* a-InGaZnO4 model prepared by cooling at 3 K/ps, O atom (bonded to 1 In, 1 Ga and 1 Zn; to 1 In and 1 Ga without the defect; 2.62 Å from the defect) at an O vacancy holding two H (charge 0; as two H on metals; the missing O was bonded to 2 In, 1 Ga and 1 Zn; nearest metals Ga at 1.7 Å, Zn at 2.0 Å, In at 2.2 Å, In at 2.6 Å and Zn at 3.3 Å): LAK on r²SCAN geometries (remark: such values missed their lab check; a learned potential made the glass) ¹⁷O quadrupole coupling C_Q (eQV_zz/h) 3.65 MHz